Computed values

1. Sr₃Au₃Zn₈ in Immm, no. 71: r2SCAN meta-GGA ⟨q_Bader⟩(Sr) 1.37 e, ⟨q_Bader⟩(Au) -0.97 e, ⟨q_Bader⟩(Zn) -0.15 e
2. Y₂MnPt₃Ga₄ in P4̄m2, no. 115: r2SCAN meta-GGA net spin moment 0.00 μB per atom